Simulation summary

formula; symmetry; case; method; atomic volume [Å³/atom]
HfNb5Pd2; Immm; -; DFT (PBEsol); 17.1
CsRbHOCl; P1; under biaxial strain of +1.5% in the (001) plane; DFT (PBEsol); 26.8